amorphous oxide with a metal composition of In:Ga:Zn = 2:1:2, Ga atom (bonded to 4 O; 3.94 Å from the defect) at an O vacancy holding one H (charge +1; as H on metal; the missing O was bonded to 2 In and 2 Zn; nearest metals Zn at 1.8 Å, Zn at 1.9 Å, In at 2.2 Å, In at 2.6 Å and Ga at 3.4 Å)
functional: r²SCAN
remark: not checked against measurements; a learned potential made the glass; without the cell's charged background, about 0.2 eV higher per unit of positive charge; with the core hole its sign may differ
initial-state Ga 1s binding-energy shift (relative to its element's mean in the defect-free film): -0.11 eV
initial-state Ga 1s binding-energy shift (relative to the same atom without the defect): -0.03 eV